Simulation summary

With WC, we obtain for ZrMgNa2Se4 [P2/m] (remark: doubtful: it includes the strain energy of another functional's geometry) a ΔEf of -1.30 eV atom⁻¹.
With rev-vdW-DF2, we obtain for a neutral missing S atom (VS) (site 2 of 3) in a sheet of ordered PtS0.75Se1.25 (36 atoms per supercell, pure elements as reference) a formation energy E_f of 2.37 eV.
Calculations on neutral antisite Ni on the Ga sublattice (NiGa) (site 2 of 3) in Ga3AuNi4 [P4/mmm] (32 atoms per supercell, pure elements as reference) with HSE06 (remark: doubtful: it includes the strain energy of another functional's geometry) yield a formation energy E_f of 1.52 eV.
Calculations on neutral antisite Al on the Pt sublattice (AlPt) in Al4PtIr3 [P4/mmm] (supercell size: 32 atoms) with GGA-PBEsol yield a density of states N(E) averaged over approximately EF ± 0.4 eV of 0.237 states/eV per atom.
With LDA, we obtain for ZnCu6(10-11) surface [R-3] (thickness t = 8.5 Å) (remark: doubtful: it includes the strain energy of another functional's geometry) a surface energy per unit area of 2.06 J/m².
Calculations on ZnRh2Ba(11-20) surface [R3m] (thickness t = 4.4 Å) with r2SCAN+SOC yield a surface energy per unit area of 1.17 J/m².
With r²SCAN, we obtain for AgIrBa2C [P4/mmm] a density of states N(E) averaged over approximately EF ± 0.4 eV of 0.427 states/eV per atom.
Calculations on Hg3SeTe2(010) surface [Imm2] (thickness t = 6.8 Å) with LDA yield an electron affinity of 4.46 eV.
Calculations on the (010) surface of Cd3Zn2SeTe4 [Imm2] (8.8 Å film) with WC yield an ionization potential (IP) of 5.16 eV.
Calculations on InMn [P4/mmm] with r²SCAN (remark: doubtful) yield a K0 of 49 GPa.
Calculations on Al2Ga2Co3(0001) surface [R-3m] (thickness t = 6.4 Å) with HSE06 yield a density of states N(E) averaged over approximately EF ± 0.2 eV of 0.536 states/eV per atom.
With r²SCAN, we obtain for neutral antisite Ir on the Rh sublattice (IrRh) (next to 2 Ir and 10 Rh) in Rh3Ir [Pmmm] (supercell size: 32 atoms) a density of states N(E) averaged over approximately EF ± 0.4 eV of 1.179 states/eV per atom.
Calculations on a 2D sheet of SnSe2 [R-3m] (1-layer) with rVV10 yield an ionization potential (IP) of 6.12 eV.
Calculations on Ni on the Ge site (NiGe) (6-fold site) in orthorhombic CaGe2O5 (1 out of 8) with r²SCAN (remark: doubtful) yield a theoretical largest eigenvalue gap in the neighborhood of the Fermi level of 1.775 eV.
Calculations on HfZr3Se4H8 [R3m] with GW (G0W0 from PBEsol) yield a theoretical electronic band gap of 1.06 eV.
With HSE06, we obtain for Pb2Cd2S3Te [Cm] a theoretical lowest direct bandgap of 1.711 eV.
Calculations on CuAgNi6 [P-1] with SevenNet-l3i5 (machine-learned potential) yield a mean atomic volume of 11.8 Å3/atom.
With LDA, we obtain for a neutral N interstitial in Ag3Sn [P63/mmc] (24-atom cell, Sn-rich) (remark: doubtful: it includes the strain energy of another functional's geometry) a formation energy E_f of 1.84 eV.
With GGA-PBEsol, we obtain for a film, in (110) orientation, of SnPb3Se4 (~12 Å thick ({100} of the parent cubic lattice), outermost Sn replaced by Cd) an electron affinity of 3.79 eV.
Calculations on MoZrTi2Se7Te [Pm] with r²SCAN (remark: doubtful: it includes the strain energy of another functional's geometry) yield an excess enthalpy over a mechanical mixture of Pm Ti2Zr2Se7Te and Pm Ti2Mo2Se7Te of 35.93 meV/atom.
With GGA-PBEsol, we obtain for Zn2MgP2(11-20) surface [P-3m1] (thickness t = 9.8 Å) an electron affinity of 4.04 eV.
With PBEsol+DMFT, we obtain for Cu3Ca2O5(100) surface [Cmmm] (thickness t = 3.8 Å) a largest persistent d-electron local moment in the paramagnet of 0.816 μB and a maximum short-time (τ = 0) d-shell moment of 0.932 μB.
Calculations on the (110) surface of Pb3Sn3SeTe5 [P2/m] (3.9 Å film) with r²SCAN yield a work function Φ of 4.18 eV.
Calculations on Cu on the Pd site (CuPd) (12-fold site) in HgPd5As [P4/mmm] (1 out of 20) with r2SCAN+rVV10 yield a density of states N(E) averaged over approximately EF ± 0.4 eV of 0.335 states/eV per atom.